Simulation summary

[r2SCAN+rVV10] KPbP (P63mc): average partial charge on potassium by Bader partitioning = 0.75 e, average partial charge on lead by Bader partitioning = 0.28 e, average partial charge on phosphorus by Bader partitioning = -1.03 e
[DFT (r2SCAN)] La2Rh5B4 (Fmmm): average partial charge on lanthanum by Bader partitioning = 1.55 e, average partial charge on rhodium by Bader partitioning = -0.49 e, average partial charge on boron by Bader partitioning = -0.17 e
[DFT (r2SCAN)] Sr2AuSi (P21/m): average partial charge on strontium by Bader partitioning = 1.34 e, average partial charge on gold by Bader partitioning = -1.54 e, average partial charge on silicon by Bader partitioning = -1.13 e
[DFT (r2SCAN)] Ag8Ga2Al (C2/m): average partial charge on silver by Bader partitioning = -0.19 e, average partial charge on gallium by Bader partitioning = 0.23 e, average partial charge on aluminum by Bader partitioning = 1.03 e